Simulation summary

| compound | symmetry | case | functional | result |
|---|---|---|---|---|
| ZnMgSrSi₂ | P4₂/mmc, tetragonal | - | r2SCAN meta-GGA | average DOS within approximately ±0.4 eV of the Fermi level 0.265 states/eV per atom; total-energy difference E − E(ordered I4̄m2) 11.30 meV per atom |
| Sn₂InAuNi₈ | P3m1, trigonal | - | HSE06 hybrid DFT | average DOS within approximately ±0.4 eV of the Fermi level 0.435 states/eV per atom |
| CuPt₂Cr | P4/mmm, tetragonal | - | BEEF-vdW | average DOS within approximately ±0.4 eV of the Fermi level 0.628 states/eV per atom; largest atomic spin magnetic moment 2.474 Bohr magnetons |
| UPdSb2 | P4/nmm | - | mBEEF | average DOS within approximately ±0.4 eV of the Fermi level 0.883 states/eV per atom; largest atomic spin magnetic moment 2.179 Bohr magnetons |
| RuTiZrPb₃O₉ | Amm2, orthorhombic | - | r²SCAN+rVV10 | average DOS within approximately ±0.4 eV of the Fermi level 0.121 states/eV per atom; spin polarisation near the Fermi level -91.97 %; largest atomic spin magnetic moment 1.213 Bohr magnetons |
| InMo₃Cr₂V₆ | Immm, orthorhombic | - | r2SCAN meta-GGA | average DOS within approximately ±0.4 eV of the Fermi level 0.777 states/eV per atom |
| Si₄CSn₂Ge | P1, triclinic | ordered Cm structure with 33% unlike-atom pairs | HISS | average DOS within approximately ±0.4 eV of the Fermi level 0.168 states/eV per atom |
| Bi₂SnHg | Fm3̄m, cubic | - | r2SCAN meta-GGA | average DOS within approximately ±0.4 eV of the Fermi level 0.555 states/eV per atom |